- O vacancy near the amorphous SiO₂/amorphous InGaZnO₄ interface (model 2), 3.4 Å into the amorphous InGaZnO4 from interface 2, total charge +2, reaction: H in the O vacancy + H on a nearby anion → the vacancy + H2: r2SCAN (remark: one path at one site in one model; not checked against measurements) activation barrier in the forward direction 1.58 eV
- an O dangling bond (backed by one Hf) near the interface of amorphous HfO2 on monolayer WS2, 1.4 Å into the amorphous HfO2 from interface 1, total charge 0, reaction: O-H + H′2 → O-H′ + HH′: RPBE (remark: one path at one site in one model; more than one step, with one saddle converged; not checked against measurements) activation barrier in the forward direction 1.60 eV, reverse reaction barrier 1.52 eV